DFT results

Ru2O5 (Pbam)
functional: DFT (r2SCAN)
net magnetic moment μ: 0.00 μB per atom

Rh2OS2 (C2/c)
functional: r2SCAN+rVV10
net magnetic moment μ: 0.00 μB per atom

Tutton salt Tl2Mn(SO4)2·6H2O
functional: r2SCAN+U+rVV10
bulk modulus B: 30 GPa

aluminum(III) oxide (P4/m)
functional: DFT (r2SCAN)
ε_∞ (r2SCAN): 2.62
observed: Al2O3 (amorphous): electronic permittivity 3.2

Ba3Fe3CrW3O18 (P3)
functional: r2SCAN+U
stabilization energy of the most stable spin configuration found, collinear or not, relative to the trial's own configuration: 10.3 meV per magnetic atom
stabilisation energy of non-collinear magnetic order at fixed crystal structure: 12.5 meV per magnetic atom
E(lowest collinear) − E(noncollinear): 9.2 meV per magnetic atom
noncoplanar energy gain ΔE vs. the lowest collinear or coplanar spin arrangement: 0.0 meV per magnetic atom
energy of the FM state above the lowest magnetic order (collinear or noncollinear): 159 meV per magnetic atom

MnFe6In3GaTiO18 (P312)
functional: r2SCAN+U
maximum local magnetic moment: 4.33 μB
magnetic polarization J: 0.17 T
energy of the lowest non-ferromagnetic order relative to the ferromagnetic state: -196 meV per magnetic atom

Fe4C (I4/mmm)
functional: DFT (r2SCAN)
net magnetic moment μ: 2.11 μB per atom

HfSnSe3 (Pnma)
functional: DFT (r2SCAN)
enthalpy of formation: -1.12 eV atom⁻¹

lanthanum zirconium oxide (Fd-3m)
functional: DFT (r2SCAN)
net magnetic moment μ: 0.00 μB per atom

Ba3ScInSb4 (Pmn2_1)
functional: DFT (r2SCAN)
net magnetic moment μ: 0.00 μB per atom

kyanite (Al2SiO5)
functional: hybrid DFT (HSE06)
enthalpy of formation: -3.06 eV atom⁻¹
observed: formation enthalpy -2593.8 kJ/mol (kyanite, 298.15 K)

CoAlB (Pmmn)
functional: DFT (r2SCAN)
net magnetic moment μ: 0.00 μB per atom